Simulation summary

crystal & case & method & remark & harmonic vibrational frequency (intensity-weighted average) [1/cm] \\
\hline
hydroxylated α-cristobalite SiO$_{2}$(101) (single silanols, 4.9 OH/nm²) & band of the Si-O stretch of OH bonded to Si (mixed with the motion of the slab's own bonds; the higher in wavenumber of 2 such; 2 modes per cell) at the reacting site after the step Ru(chd)(CO)3 → Ru(chd)(CO)2* + CO (chd = 1,3-cyclohexadiene), 1.6 nm² cell & rev-vdW-DF2 & such values missed their lab check in r2SCAN+rVV10; the product may have lower forms & 941 \\